Computed values

According to r2SCAN, tetragonal Ta5Mo4Mn (P4/mmm, No. 123) has a plasma energy ħω_p of 6.7 eV, an rms Fermi velocity of 0.77 ×10⁶ m/s, a ħω_ln of 19 meV, a root-mean-square phonon energy ħω_2 weighted by electron–phonon coupling of 22 meV, a λ⟨ω²⟩ of 110 meV² and a phonon energy at which the cumulative electron-phonon coupling λ(ω) reaches half its total of 21 meV.

At the PBEsol level, cubic Ba2YIrO6 (Fm-3m, No. 225) shows a plasma frequency of the minority-spin carriers of 1.9 eV, a Fermi-level DOS of minority-spin electrons of 0.31 per eV per atom, a λep (minority spin) of 0.26 and a minority-spin transport electron-phonon coupling constant of 0.28.

According to r2SCAN, VWMo6 (P4/mmm) has an ωp (E ∥ a) of 7.0 eV and a c-axis plasma frequency of 6.9 eV.

According to PBEsol with spin–orbit coupling, tetragonal SrAuIn3 (I4mm, No. 107) has a plasma energy ħω_p of 5.5 eV, an rms Fermi velocity of 0.86 ×10⁶ m/s, a spin-summed Fermi-level DOS of 0.40 per eV per atom, an electron-phonon coupling strength of 0.43, a transport e-ph coupling strength (λtr) of 0.42 and a phonon energy at which the cumulative transport electron-phonon coupling reaches half its total of 8.3 meV.

At the r2SCAN level, tetragonal BaAl4 (I4/mmm, No. 139) shows a plasma energy ħω_p of 3.9 eV, an rms Fermi velocity of 0.77 ×10⁶ m/s, a spin-summed Fermi-level DOS of 0.24 per eV per atom, an electron-phonon coupling strength of 0.31, a transport e-ph coupling strength (λtr) of 0.34 and a phonon energy at which the cumulative transport electron-phonon coupling reaches half its total of 15 meV.

According to r2SCAN, cubic Pt3In7 (Im-3m, No. 229) has a plasma energy ħω_p of 4.7 eV, an rms Fermi velocity of 0.92 ×10⁶ m/s, a spin-summed Fermi-level DOS of 0.21 per eV per atom, an electron-phonon coupling strength of 0.25, a transport e-ph coupling strength (λtr) of 0.26 and a phonon energy at which the cumulative transport electron-phonon coupling reaches half its total of 9.9 meV.

According to r2SCAN, orthorhombic Y3Cu4Ge4 (Immm, No. 71) has a plasma energy ħω_p of 3.2 eV, an rms Fermi velocity of 0.61 ×10⁶ m/s, a spin-summed Fermi-level DOS of 0.19 per eV per atom, an electron-phonon coupling strength of 0.18, a transport e-ph coupling strength (λtr) of 0.18 and a phonon energy at which the cumulative transport electron-phonon coupling reaches half its total of 17 meV.

At the r2SCAN level, hexagonal Mg2PtSi (P63/mmc, No. 194) shows a plasma energy ħω_p of 4.6 eV, an rms Fermi velocity of 0.83 ×10⁶ m/s, a spin-summed Fermi-level DOS of 0.20 per eV per atom, an electron-phonon coupling strength of 0.29, a transport e-ph coupling strength (λtr) of 0.25 and a phonon energy at which the cumulative transport electron-phonon coupling reaches half its total of 16 meV.

At the r2SCAN level, rhombohedral GeSbTe3 (R3m, No. 160) shows a plasma energy ħω_p of 3.6 eV, an rms Fermi velocity of 0.57 ×10⁶ m/s, a spin-summed Fermi-level DOS of 0.48 per eV per atom, an electron-phonon coupling strength of 0.55, a transport e-ph coupling strength (λtr) of 0.58 and a phonon energy at which the cumulative transport electron-phonon coupling reaches half its total of 7.5 meV.

At the r2SCAN level, YbCdPb (P-62m) shows an ωp (E ∥ a) of 1.6 eV and a c-axis plasma frequency of 2.0 eV.

At the r2SCAN level, orthorhombic TbNiC2 (Amm2, No. 38) shows an ωp (E ∥ a) of 4.5 eV, a plasma frequency along the b axis of 2.5 eV and a c-axis plasma frequency of 1.9 eV.

At the r2SCAN level, hexagonal ScNi3Ga2 (P63/mmc, No. 194) shows an ωp (E ∥ a) of 5.0 eV and a c-axis plasma frequency of 3.2 eV.